First-principles data

compound & space group & case & theory & remark & result \\
\hline
Ti3S3Se2Te & P3m1 & lattice fixed to that of Mo3S3Se2Te & LDA & - & DOS within ~0.2 eV of EF 0.853 states/eV per atom \\
W & Pm-3n & -0.75% biaxial strain in the (001) plane & HSE06 & - & frequency of the lowest Γ-point optical mode (negative values denote imaginary frequencies) 99.87 cm⁻¹ \\
Be3CdS3Se & R3m & - & PBEsol & - & hole conductivity effective mass (directional harmonic mean) 0.457 m₀; arithmetic mean of the Voigt and Reuss shear moduli 40.81 GPa; polycrystalline Young's modulus (Hill) 104.3 GPa; single-crystal elastic constant C11 132.3 GPa; single-crystal elastic constant C12 43.89 GPa \\
HfV2In4 & I4/mmm & - & PET-OMAD-S (machine-learned potential) & doubtful: the cell is unstable against strain in DFT & arithmetic mean of the Voigt and Reuss shear moduli 47.82 GPa; polycrystalline Young's modulus (Hill) 126.0 GPa; single-crystal elastic constant C11 161.9 GPa; single-crystal elastic constant C12 129.4 GPa; single-crystal elastic constant C13 61.40 GPa; single-crystal elastic constant C33 209.9 GPa \\
MoCu3 & Pm-3m & lattice fixed to that of MoZn3 & WC & - & DOS within ~0.2 eV of EF 1.694 states/eV per atom; average Fermi velocity 1.720 10⁵ m/s; spin polarisation near the Fermi level -50.47 %; largest single-site spin moment (m_max) 0.911 μB \\
In5NP3As & Imm2 & -2% uniaxial strain along [100] & SevenNet-l3i5 (machine-learned potential) & without LO-TO splitting & highest-frequency Γ mode without LO–TO splitting 394 cm⁻¹ \\
ordered Ti0.75Hf0.25 & Amm2 & - & HSE06 & - & calculated electronic band gap 0.0 eV \\
Sc3Cu3SiGe2 & P-62m & - & PBEsol & - & enthalpy of formation -0.7 eV atom⁻¹ \\
TiVC2 & P63/mmc & - & PBEsol & - & atomic volume 9 Å³/atom \\
K2LiScBr6 & I4/m & - & r2SCAN & doubtful & hole conductivity effective mass (directional harmonic mean) 1.688 m₀ \\
BaZn2AgSi & I4mm & - & PBEsol & - & atomic volume 21 Å³/atom \\
YAlCl6 & C2 & - & rVV10 & doubtful & conduction-band effective mass 1.01 m₀ \\